formula & case & method & remark & result \\
\hline
Si nitride Si-N bond cleavage by F⁻ (Si(NH2)2F-NHSiH3 cluster, water as solvent) & 6 extra explicit H2O, [etchant] = 1 M, associative pathway & ωB97M-V/C-PCM//B3LYP-D4 & this method missed its lab check; in ωB97M-V/SMD it lies below a neighboring minimum, so is no barrier from that side & Gibbs energy of the sixth transition state relative to the separated reactants (H transfer, 25 °C) 13.7 kJ/mol; Gibbs energy of the seventh transition state relative to the separated reactants (H transfer, 25 °C) 41.6 kJ/mol; Gibbs energy of the ninth transition state relative to the separated reactants (Si-N breaks, 25 °C) 42.3 kJ/mol \\
the aqueous cleavage of the Si-N bond of Si(NHSiH3)2F-NHSiH3 (a cluster model of silicon nitride) by water (helped by H2SO4) & 3 further explicit waters, etchant at 1 mol/L, its parts already together, associative path & PBE0-D3(BJ)/SMD//B3LYP-D4 & this method missed its lab check & Gibbs energy of the sixth transition state relative to the separated reactants (Si-N breaks, 25 °C) 21.2 kJ/mol; Gibbs energy of the product complex relative to the separated reactants (25 °C) -33.6 kJ/mol \\